Simulation summary

Calculations on the reaction Zr(CH2)* → Zr* + CH2* on Si-terminated ZrSi2(021) (axes c < a < b) with rev-vdW-DF2 yield a TS Zr···C distance (bond cleavage) of 3.06 angstrom, a ν_imag of the transition state (magnitude, slab frozen) of 179 cm⁻¹, a total net Bader charge of the adsorbed species in the TS geometry of -0.06 e and a ZPE correction to the forward barrier of -0.01 eV.